Calculated properties

Compound	Space group	System	Theory	Remark	Surface energy [J/m²]
AlFeGe(001)	No. 129	16.4-Å-thick slab	rev-vdW-DF2	doubtful: it includes the strain energy of another functional's geometry	1.59
Cu₂YMg₄(101̄1)	No. 166	8.1-Å-thick slab	HSE06 hybrid DFT	doubtful: it includes the strain energy of another functional's geometry	0.97